Simulation summary

Task: estimate the optPBE-vdW result for a neutral Al monovacancy (VAl) in tetragonal Al₂BAs₃ in I4̄m2 (30-atom simulation cell, with respect to the elemental phases) (remark: doubtful: it includes the strain energy of another functional's geometry).
Answer: formation energy E_f 2.35 eV

Task: estimate the DFT (r2SCAN) result for a neutral Zr vacancy (site 1 of 2) in HfZrC2 in P-3m1 (36-atom cell, from the pure elements).
Answer: formation energy E_f 9.79 eV

Q: What does BEEF-vdW give for a neutral Hf interstitial in Hf2Ti4In2C in I4/mmm (36-atom cell, from the pure elements) (remark: doubtful: it includes the strain energy of another functional's geometry)?
A: The formation energy E_f is 4.53 eV.

Q: What does DFT (r2SCAN) give for a neutral O vacancy in Ba2ZnReO6 in Fm-3m (40-atom cell, from the pure elements)?
A: The formation energy E_f is 4.82 eV.

Q: What does hybrid DFT (HSE06) give for neutral Y on the In site (YIn) in hexagonal Y₄InSnC₂ in P6̄m2 (32-atom simulation cell, with respect to the elemental phases) (remark: doubtful: it includes the strain energy of another functional's geometry)?
A: The formation energy E_f is 0.86 eV.

Task: estimate the DFT (r2SCAN) result for a neutral Se-on-I antisite in Mo3Se3I in R-3 (28-atom cell, from the pure elements).
Answer: formation energy E_f 0.23 eV

Task: estimate the MACE-MPA-0 (machine-learned potential) result for a neutral N monovacancy (VN) (site 8 of 8) in monoclinic Y₃Sc₂In₃N₈ in Cm (32-atom simulation cell, with respect to the elemental phases).
Answer: formation energy E_f 2.04 eV

Q: What does DFT-PBEsol give for neutral Ni on the Ti site (NiTi) in cubic TiNi₄Au in F4̄3m (24-atom simulation cell, with respect to the elemental phases)?
A: The formation energy E_f is 3.43 eV.